First-principles data

Ca6HfS8 [Fm-3m] by r2SCAN meta-GGA => lattice thermal conductivity along a at 300 K by the Boltzmann equation in r2SCAN 5.45 W/(m K), lattice thermal conductivity along b at 300 K by the Boltzmann equation in r2SCAN 5.45 W/(m K), lattice thermal conductivity along c at 300 K by the Boltzmann equation in r2SCAN 5.45 W/(m K), free path beyond which half of the heat is carried at 300 K by the Boltzmann equation in r2SCAN 26.8 nm, mean lattice thermal conductivity with one isotope of each element at 300 K by the Boltzmann equation in r2SCAN 5.54 W/(m K), share of the heat-carrying phonons' scattering that is by four-phonon collisions at 300 K by the Boltzmann equation in r2SCAN 6.3 %
tetragonal AgGa₃As₂Se₂ [P4̄m2] by r2SCAN+rVV10 => lattice thermal conductivity along a at 300 K by the Boltzmann equation in r2SCAN 3.01 W/(m K), lattice thermal conductivity along b at 300 K by the Boltzmann equation in r2SCAN 3.01 W/(m K), lattice thermal conductivity along c at 300 K by the Boltzmann equation in r2SCAN 0.85 W/(m K), free path beyond which half of the heat is carried at 300 K by the Boltzmann equation in r2SCAN 11.9 nm, mean lattice thermal conductivity with one isotope of each element at 300 K by the Boltzmann equation in r2SCAN 2.31 W/(m K), share of the heat-carrying phonons' scattering that is by four-phonon collisions at 300 K by the Boltzmann equation in r2SCAN 22.0 %
tetragonal zinc cyanamide (ZnCN₂) [I4̄2d] by r2SCAN+rVV10 => lattice thermal conductivity along a at 300 K by the Boltzmann equation in r2SCAN 4.87 W/(m K), lattice thermal conductivity along b at 300 K by the Boltzmann equation in r2SCAN 4.87 W/(m K), lattice thermal conductivity along c at 300 K by the Boltzmann equation in r2SCAN 6.23 W/(m K), free path beyond which half of the heat is carried at 300 K by the Boltzmann equation in r2SCAN 39.8 nm, mean lattice thermal conductivity with one isotope of each element at 300 K by the Boltzmann equation in r2SCAN 5.38 W/(m K), share of the heat-carrying phonons' scattering that is by four-phonon collisions at 300 K by the Boltzmann equation in r2SCAN 33.3 %
ilmenite-type LN by r2SCAN meta-GGA => lattice thermal conductivity along a at 300 K by the Boltzmann equation in r2SCAN 3.21 W/(m K), lattice thermal conductivity along b at 300 K by the Boltzmann equation in r2SCAN 3.21 W/(m K), lattice thermal conductivity along c at 300 K by the Boltzmann equation in r2SCAN 2.36 W/(m K), free path beyond which half of the heat is carried at 300 K by the Boltzmann equation in r2SCAN 8.7 nm, mean lattice thermal conductivity with one isotope of each element at 300 K by the Boltzmann equation in r2SCAN 2.93 W/(m K), share of the heat-carrying phonons' scattering that is by four-phonon collisions in r2SCAN at 300 K 15.4 % [expt.: LiNbO3 (R3c): thermal conductivity = 4.5 W/(m K) (single crystal, in the basal plane, 300 K), thermal conductivity = 4.4 W/(m K) (single crystal, along c, 300 K)]
tetragonal Ga₄GeSb₂Se [I4̄2m] by r2SCAN+rVV10 => lattice thermal conductivity along a at 300 K by the Boltzmann equation in r2SCAN 10.22 W/(m K), lattice thermal conductivity along b at 300 K by the Boltzmann equation in r2SCAN 10.22 W/(m K), lattice thermal conductivity along c at 300 K by the Boltzmann equation in r2SCAN 9.35 W/(m K), free path beyond which half of the heat is carried at 300 K by the Boltzmann equation in r2SCAN 100.2 nm, mean lattice thermal conductivity with one isotope of each element at 300 K by the Boltzmann equation in r2SCAN 10.11 W/(m K), share of the heat-carrying phonons' scattering that is by four-phonon collisions at 300 K by the Boltzmann equation in r2SCAN 11.0 %
tetragonal lithium scandate (LiScO₂) [I4₁/amd] by r2SCAN meta-GGA => lattice thermal conductivity along a at 300 K by the Boltzmann equation in r2SCAN 5.91 W/(m K), lattice thermal conductivity along b at 300 K by the Boltzmann equation in r2SCAN 5.91 W/(m K), lattice thermal conductivity along c at 300 K by the Boltzmann equation in r2SCAN 5.65 W/(m K), free path beyond which half of the heat is carried at 300 K by the Boltzmann equation in r2SCAN 38.4 nm, mean lattice thermal conductivity with one isotope of each element at 300 K by the Boltzmann equation in r2SCAN 5.85 W/(m K), share of the heat-carrying phonons' scattering that is by four-phonon collisions at 300 K by the Boltzmann equation in r2SCAN 28.8 %
rhombohedral Mg₄Se₃S [R3m] by r2SCAN meta-GGA => lattice thermal conductivity along a at 300 K by the Boltzmann equation in r2SCAN 19.14 W/(m K), lattice thermal conductivity along b at 300 K by the Boltzmann equation in r2SCAN 19.14 W/(m K), lattice thermal conductivity along c at 300 K by the Boltzmann equation in r2SCAN 12.91 W/(m K), free path beyond which half of the heat is carried at 300 K by the Boltzmann equation in r2SCAN 79.1 nm, mean lattice thermal conductivity with one isotope of each element at 300 K by the Boltzmann equation in r2SCAN 18.34 W/(m K), share of the heat-carrying phonons' scattering that is by four-phonon collisions at 300 K by the Boltzmann equation in r2SCAN 13.2 %
cubic Ce₃Pt₃Sb₄ [I4̄3d] by r2SCAN meta-GGA => lattice thermal conductivity along a at 300 K by the Boltzmann equation in r2SCAN 2.23 W/(m K), lattice thermal conductivity along b at 300 K by the Boltzmann equation in r2SCAN 2.23 W/(m K), lattice thermal conductivity along c at 300 K by the Boltzmann equation in r2SCAN 2.23 W/(m K), free path beyond which half of the heat is carried at 300 K by the Boltzmann equation in r2SCAN 58.5 nm, mean lattice thermal conductivity with one isotope of each element at 300 K by the Boltzmann equation in r2SCAN 2.24 W/(m K), share of the heat-carrying phonons' scattering that is by four-phonon collisions at 300 K by the Boltzmann equation in r2SCAN 4.2 %
hexagonal SrCaP₂ [P6̄2m] by r2SCAN meta-GGA => lattice thermal conductivity along a at 300 K by the Boltzmann equation in r2SCAN 5.10 W/(m K), lattice thermal conductivity along b at 300 K by the Boltzmann equation in r2SCAN 5.10 W/(m K), lattice thermal conductivity along c at 300 K by the Boltzmann equation in r2SCAN 5.54 W/(m K), free path beyond which half of the heat is carried at 300 K by the Boltzmann equation in r2SCAN 34.4 nm, mean lattice thermal conductivity with one isotope of each element at 300 K by the Boltzmann equation in r2SCAN 5.30 W/(m K), share of the heat-carrying phonons' scattering that is by four-phonon collisions at 300 K by the Boltzmann equation in r2SCAN 5.0 %
lapieite (CuNiSbS₃) by r2SCAN+rVV10 => lattice thermal conductivity along a at 300 K by the Boltzmann equation in r2SCAN 2.25 W/(m K), lattice thermal conductivity along b at 300 K by the Boltzmann equation in r2SCAN 3.72 W/(m K), lattice thermal conductivity along c at 300 K by the Boltzmann equation in r2SCAN 2.22 W/(m K), free path beyond which half of the heat is carried at 300 K by the Boltzmann equation in r2SCAN 71.5 nm, mean lattice thermal conductivity with one isotope of each element at 300 K by the Boltzmann equation in r2SCAN 2.76 W/(m K), share of the heat-carrying phonons' scattering that is by four-phonon collisions at 300 K by the Boltzmann equation in r2SCAN 10.4 %
tetragonal BeZnSn₂As₄ [I4̄] by r2SCAN meta-GGA => lattice thermal conductivity along a at 300 K by the Boltzmann equation in r2SCAN 19.27 W/(m K), lattice thermal conductivity along b at 300 K by the Boltzmann equation in r2SCAN 19.27 W/(m K), lattice thermal conductivity along c at 300 K by the Boltzmann equation in r2SCAN 16.66 W/(m K), free path beyond which half of the heat is carried at 300 K by the Boltzmann equation in r2SCAN 214.1 nm, mean lattice thermal conductivity with one isotope of each element at 300 K by the Boltzmann equation in r2SCAN 19.47 W/(m K), share of the heat-carrying phonons' scattering that is by four-phonon collisions at 300 K by the Boltzmann equation in r2SCAN 10.0 %
rhombohedral HgZnTeS [R3m] by r2SCAN+rVV10 (remark: without scattering by electrons) => lattice thermal conductivity along a at 300 K by the Boltzmann equation in r2SCAN 2.25 W/(m K), lattice thermal conductivity along b at 300 K by the Boltzmann equation in r2SCAN 2.25 W/(m K), lattice thermal conductivity along c at 300 K by the Boltzmann equation in r2SCAN 1.12 W/(m K), mean lattice thermal conductivity with one isotope of each element at 300 K by the Boltzmann equation in r2SCAN 1.89 W/(m K), lattice thermal conductivity in its best direction at 300 K by the Boltzmann equation in r2SCAN 2.25 W/(m K)